When molybdenum disilicide in I4/mmm, no. 139 (C11b phase, tensile loading in the [100] direction with the other stresses relaxed, hydrostatic pressure fixed at 4 GPa, stress and strain measured from the hydrostatically loaded state) is calculated with r2SCAN, the dilatation at 1% applied strain in tension is 0.6 %, the dilatation at 2.5% applied strain in tension is 1.5 %, the dilatation at 5% applied strain in tension is 3.1 %, the dilatation at 7.5% applied strain in tension is 4.7 %, the dilatation at 10% applied strain in tension is 6.2 % and the dilatation at 12.5% applied strain in tension is 7.7 %. We ran r2SCAN on an ordered alloy formed by replacing 1 out of every 6 Al atoms with B in aluminum nitride in P63mc, no. 186 (wurtzite phase, neutral Al5BN6 cell with P31m symmetry, sheared on the (10-10) plane in the [-12-10] direction, all other stresses relaxed to zero) and found that its relative volume change at 1.4% shear strain is 0.0 %, its relative volume change at 3.5% shear strain is 0.0 %, its relative volume change at 7% shear strain is -0.1 %, its relative volume change at 10.5% shear strain is -0.2 %, its relative volume change at 14% shear strain is -0.4 % and its relative volume change at 17.5% shear strain is -0.8 %. When an ordered alloy with B on 1 of 16 Si sites in Si in Fd-3m (neutral Si15B cell of symmetry F-43m, in tension along [111], other stresses relaxed) is calculated with r2SCAN, the dilatation at 15% applied strain in tension is 10.5 %, the dilatation at 16.2% applied strain in tension is 11.6 %, the dilatation at 17.5% applied strain in tension is 12.7 %, the dilatation at 18.8% applied strain in tension is 13.9 % and the dilatation at 20% applied strain in tension is 15.1 %.